Cd2Zn3S3Se2 [R3m], -1.5% uniaxial strain along [0001] by r2SCANh → calculated Eg 2.4 eV
trigonal Hf3Zr2S3Se7 [P3m1], +1.5% biaxial strain in the (0001) plane, other dimensions held by rVV10 → calculated Eg 0.4 eV
trigonal HfZrSnO6 [P3m1], at 7.5 GPa by HSE06@PBE → calculated Eg 4.2 eV
trigonal Ge2Sc2Se5 [P-3m1] by rev-vdW-DF2 → calculated Eg 0.8 eV
orthorhombic BaSrTa2O6 [Amm2] by LAK → calculated Eg 0.0 eV
CsFeS2 [Immm], +1.5% uniaxial strain along [010] by r2SCAN+rVV10 → calculated Eg 1.4 eV
TiSnSSe3, isolated sheet by PBEsol+SOC → calculated Eg 0.0 eV
monoclinic Mo4SSeTe6 [Pm] by LDA → calculated Eg 0.4 eV
trigonal MgHg5S3Se3 [P3m1] by WC → calculated Eg 0.0 eV
trigonal ordered Ga0.5Al0.5As [P3m1], on the lattice of GaAlP2 by PBE → calculated Eg 1.2 eV
PbTiN2 [P4/nmm], -1.2% biaxial strain in the (100) plane by r²SCAN → calculated Eg 0.3 eV
tetragonal ordered Hf0.75Ti0.25O2 [I-42m], at 4 GPa by revTPSS → calculated Eg 3.6 eV
monoclinic Ru2SnSeS2 [Pc], +3% uniaxial strain along [010], other dimensions held by PBE → calculated Eg 0.0 eV
trigonal YScInN3 [P3m1] by B3LYP → calculated Eg 2.7 eV
Zn2CdSnO4 [P4mm] by PBE+D3 → calculated Eg 0.0 eV
olivine lithium iron phosphate by revPBE (remark: not the ground state) → calculated Eg 0.4 eV